Formula; Space group; System; Functional; Result; measured
ordered Mg0.5Cd0.5SnO3; R3; at 8 GPa; HSEsol; calculated smallest direct gap 3.433 eV; -
Ru5Co3Al8; Pmmm; -; SevenNet-l3i5 (machine-learned potential); energy of formation -0.67 eV/atom; -
Sr3P2As4I4; P3m1; -; DFT (PBE); density of states within about 0.4 eV of the Fermi level 0.604 states/eV per atom; -
Y3Al2InN6; P31m; -; DFT (PBEsol); "density 4.862 g/cm³; mean distance to the nearest neighbour 2.021 Å; lattice constant a 6.137 Å; lattice constant c 5.440 Å; mean distance from the Y site to its 4 nearest neighbours 2.200 Å"; -
TiSiO4; I-4; -; MACE-MPA-0+D3(BJ) (machine-learned potential); "shear modulus (Hill average) 10.64 GPa; Young's modulus (Hill average) 25.67 GPa; elastic constant C11 46.18 GPa; elastic constant C12 -17.41 GPa; elastic constant C13 9.13 GPa; elastic constant C33 45.01 GPa"; -
TaAl; P4/mmm; -; DFT-LDA; "density of states within about 0.2 eV of the Fermi level 0.377 states/eV per atom; mean Fermi velocity 6.089 10⁵ m/s; energy relative to the CuPt type structure -166.4 meV/atom"; -
diruthenium trisilicide; Pbcn; +3.6% shear strain between [001] and [100]; DFT (PBEsol); "hole mass (harmonic mean over directions) 0.271 m_e; energy relative to the unstrained cell 5.840 meV/atom; shear stress 3.788 GPa"; unstrained Ru2Si3 (orthorhombic, Pbcn): hole mass = 7.5 m_e (derived from temperature dependence of transport, Hall mobility and Seebeck)
tungsten mononitride; P6_3mc; -; DFT (PBEsol); "elastic constant C13 260.3 GPa; elastic constant C33 696.2 GPa; elastic constant C44 59.01 GPa; Poisson's ratio (Hill average) 0.394; longitudinal speed of sound in a polycrystal 5.451 km/s; transverse speed of sound in a polycrystal 2.284 km/s"; -